optB88-vdW gives W₂TiTe₆ in P6̄m2, No. 187 (remark: doubtful: it includes the strain energy of another functional's geometry) a ΔHf of -0.16 eV/atom.